DFT results

We ran r²SCAN on CaInRh [No. 189] and found that its plasma energy is 3.95 eV, its rms band velocity at the Fermi level is 5.17 ×10⁵ m/s, its ρ·λ is 17.5 ×10⁻¹⁶ Ω m², its ωp,min is 3.48 eV, its Drude plasma energy (maximum over directions) is 4.16 eV and its product of bulk resistivity and mean free path (ρ0λ) along the optimal axis is 16.7 ×10⁻¹⁶ Ω m². We ran r²SCAN on Hf5PdZn4 [No. 123] and found that its plasma energy is 2.49 eV, its rms band velocity at the Fermi level is 3.30 ×10⁵ m/s, its ρ·λ is 29.4 ×10⁻¹⁶ Ω m², its ωp,min is 1.46 eV, its Drude plasma energy (maximum over directions) is 2.87 eV and its product of bulk resistivity and mean free path (ρ0λ) along the optimal axis is 22.6 ×10⁻¹⁶ Ω m². When CaGaRh3Si [No. 187] is calculated with r²SCAN, the plasma energy is 5.48 eV, the rms band velocity at the Fermi level is 6.71 ×10⁵ m/s, the ρ·λ is 12.0 ×10⁻¹⁶ Ω m², the ωp,min is 2.89 eV, the Drude plasma energy (maximum over directions) is 8.56 eV and the product of bulk resistivity and mean free path (ρ0λ) along the optimal axis is 5.24 ×10⁻¹⁶ Ω m². We ran r²SCAN on Ni2Rh3 [No. 12] and found that its plasma energy is 4.78 eV, its rms band velocity at the Fermi level is 2.93 ×10⁵ m/s, its ρ·λ is 7.26 ×10⁻¹⁶ Ω m², its ωp,min is 4.63 eV, its Drude plasma energy (maximum over directions) is 4.93 eV and its product of bulk resistivity and mean free path (ρ0λ) along the optimal axis is 6.94 ×10⁻¹⁶ Ω m². When Ag5CaMg7 [No. 44] is calculated with r²SCAN, the plasma energy is 5.16 eV, the rms band velocity at the Fermi level is 7.27 ×10⁵ m/s, the ρ·λ is 14.7 ×10⁻¹⁶ Ω m², the ωp,min is 4.77 eV, the Drude plasma energy (maximum over directions) is 5.48 eV and the product of bulk resistivity and mean free path (ρ0λ) along the optimal axis is 13.2 ×10⁻¹⁶ Ω m². When NiZn5Zr6 [No. 71] is calculated with r²SCAN, the plasma energy is 1.85 eV, the rms band velocity at the Fermi level is 2.79 ×10⁵ m/s, the ρ·λ is 43.0 ×10⁻¹⁶ Ω m², the ωp,min is 1.73 eV, the Drude plasma energy (maximum over directions) is 1.92 eV and the product of bulk resistivity and mean free path (ρ0λ) along the optimal axis is 39.2 ×10⁻¹⁶ Ω m². We ran r²SCAN on Zr2Rh3Ga9 [Cmcm] and found that its plasma energy is 1.42 eV, its rms band velocity at the Fermi level is 2.55 ×10⁵ m/s, its ρ·λ is 76.0 ×10⁻¹⁶ Ω m², its ωp,min is 1.19 eV, its Drude plasma energy (maximum over directions) is 1.66 eV and its product of bulk resistivity and mean free path (ρ0λ) along the optimal axis is 57.1 ×10⁻¹⁶ Ω m². When IrO8SrV2 [No. 164] is calculated with r²SCAN, the plasma energy is 0.94 eV, the rms band velocity at the Fermi level is 1.18 ×10⁵ m/s, the ρ·λ is 90.6 ×10⁻¹⁶ Ω m², the ωp,min is 0.05 eV, the Drude plasma energy (maximum over directions) is 1.15 eV and the product of bulk resistivity and mean free path (ρ0λ) along the optimal axis is 60.6 ×10⁻¹⁶ Ω m². When Pd3Ti4Zn2 [No. 164] is calculated with r²SCAN, the plasma energy is 2.57 eV, the rms band velocity at the Fermi level is 2.80 ×10⁵ m/s, the ρ·λ is 22.6 ×10⁻¹⁶ Ω m², the ωp,min is 2.29 eV, the Drude plasma energy (maximum over directions) is 3.04 eV and the product of bulk resistivity and mean free path (ρ0λ) along the optimal axis is 17.9 ×10⁻¹⁶ Ω m². When LaZr8 [I4/mmm] is calculated with r²SCAN, the plasma energy is 3.76 eV, the rms band velocity at the Fermi level is 3.02 ×10⁵ m/s, the ρ·λ is 11.6 ×10⁻¹⁶ Ω m², the ωp,min is 3.60 eV, the Drude plasma energy (maximum over directions) is 4.06 eV and the product of bulk resistivity and mean free path (ρ0λ) along the optimal axis is 10.1 ×10⁻¹⁶ Ω m². When CoMn3Sc2 [No. 63] is calculated with r²SCAN, the plasma energy is 2.24 eV, the rms band velocity at the Fermi level is 2.18 ×10⁵ m/s, the ρ·λ is 23.5 ×10⁻¹⁶ Ω m², the ωp,min is 2.14 eV, the Drude plasma energy (maximum over directions) is 2.33 eV and the product of bulk resistivity and mean free path (ρ0λ) along the optimal axis is 22.2 ×10⁻¹⁶ Ω m². We ran r²SCAN on Ba3IrN3 [No. 176] and found that its plasma energy is 1.61 eV, its rms band velocity at the Fermi level is 2.89 ×10⁵ m/s, its ρ·λ is 54.9 ×10⁻¹⁶ Ω m², its ωp,min is 0.13 eV, its Drude plasma energy (maximum over directions) is 2.79 eV and its product of bulk resistivity and mean free path (ρ0λ) along the optimal axis is 18.4 ×10⁻¹⁶ Ω m². We ran r²SCAN on Pd8Sn [No. 139] and found that its plasma energy is 5.45 eV, its rms band velocity at the Fermi level is 3.99 ×10⁵ m/s, its ρ·λ is 8.21 ×10⁻¹⁶ Ω m², its ωp,min is 5.19 eV, its Drude plasma energy (maximum over directions) is 5.92 eV and its product of bulk resistivity and mean free path (ρ0λ) along the optimal axis is 6.94 ×10⁻¹⁶ Ω m². We ran r²SCAN on MoZn5 [Cmmm] and found that its plasma energy is 4.08 eV, its rms band velocity at the Fermi level is 4.98 ×10⁵ m/s, its ρ·λ is 17.2 ×10⁻¹⁶ Ω m², its ωp,min is 3.46 eV, its Drude plasma energy (maximum over directions) is 4.75 eV and its product of bulk resistivity and mean free path (ρ0λ) along the optimal axis is 12.1 ×10⁻¹⁶ Ω m². We ran r2SCAN+rVV10 on Bi4O3Sr10 [No. 139] and found that its plasma energy is 2.21 eV, its rms band velocity at the Fermi level is 3.86 ×10⁵ m/s, its ρ·λ is 40.7 ×10⁻¹⁶ Ω m², its ωp,min is 0.94 eV, its Drude plasma energy (maximum over directions) is 2.63 eV and its product of bulk resistivity and mean free path (ρ0λ) along the optimal axis is 29.1 ×10⁻¹⁶ Ω m². When Ba2RhHfO6 [Fm-3m] is calculated with r²SCAN, the plasma energy is 1.77 eV, the rms band velocity at the Fermi level is 2.00 ×10⁵ m/s, the ρ·λ is 33.0 ×10⁻¹⁶ Ω m² and the degree of spin polarization of the current is -100 %.